NiCl3 (space group R-3c) was studied in vdW-DF2, where its density of electronic states g(E) within roughly 0.2 eV on either side of the Fermi level equals 0.627 states/eV per atom, its spin polarisation in the vicinity of the Fermi level equals 37.95 % and its largest local spin magnetic moment μ_spin equals 0.726 Bohr magnetons.
rock salt BaS (space group Fm-3m) was studied in HSE06, where its Poisson's ratio (Voigt–Reuss–Hill average) equals 0.255, its polycrystalline P-wave velocity equals 4.290 km/s, its polycrystalline transverse sound velocity equals 2.462 km/s and its Debye temperature from elastic wave velocities equals 254.1 K.